Calculated properties

As measured, KrF2 (solid) has a formation enthalpy of 18.8 kJ/mol (298 K). With PET-MAD-S 1.6 (machine-learned potential), we obtain for β-krypton(II) fluoride (remark: doubtful: it includes the strain energy of another functional's geometry) an enthalpy of formation of -0.1 eV/atom.

Calculations on SrRh$_{2}$SiGe (space group Cm) with DFT (PBEsol) yield a DOS near E$_{F}$ (about ±0.4 eV) of 0.351 states/eV per atom and a configurational energy (I4mm ordering taken as zero) of 3.597 meV atom⁻¹.

With r2SCAN meta-GGA, we obtain for NbHfPb2O6 (space group P4/mmm) a lattice constant a of 4.095 Å, a c-axis length of 8.204 Å, a density of 9.439 g/cc, a mean nearest-neighbour distance of 2.207 Å and a shortest Pb nearest-neighbor distance of 2.892 Å.

Calculations on Ir4Rh4Zn4MgAl3 (space group P-42m) with PET-OMAD-S (machine-learned potential) yield a lowest Γ-point phonon frequency excluding acoustic modes (imaginary reported as negative) of 87.57 cm-1.